DFT results

MgO (Fm$\bar{3}$m), pair made of Ga incorporated on the Mg sublattice and N incorporated on the O sublattice (Ga$_\text{Mg}$–N$_\text{O}$), charge 0, atom: Mg with 1 N at 2.09 Å and 5 O at 2.10 to 2.14 Å, 2.1 Å from the defect
functional: DFT (r2SCAN)
ground-state q$_{Bader}$(Mg): 1.67 e
defect-induced change in the Bader charge on magnesium: 0.00 e